DFT results

When SrSi$_{4}$O$_{9}$ (P$\bar{6}$c2) (ion: Cu, by: interstitial) is calculated with the learned potential PET-MAD (on structures that it relaxed and DFT didn't), the migration barrier for interstitial Cu in all three directions, by a learned potential is 4.25 eV.